formula & case & functional & remark & result \\
\hline
Zr(OiPr)4 adsorbed on bare Cu(111) & coverage 0.67 per nm², intact & r²SCAN+rVV10 & - & E_def(surface) 0.13 eV; energy cost of distorting the adsorbate from its free geometry to its adsorbed geometry 0.32 eV; adsorbate-surface interaction energy relative to the deformed fragments -2.43 eV; change in nonlocal dispersion energy on adsorption -1.18 eV \\
gas-phase reaction AlCpI2 → AlCp + I2 & - & PBE0-D3(BJ) & the same calculation in ωB97M-V missed its lab check on main-group barriers; the saddle lies below the separated products; a bond opens before this saddle, over an unknown barrier & single-step activation enthalpy at 298 K 266.2 kJ/mol; ΔS‡(298 K, 1 bar), single step -6 J/(mol K) \\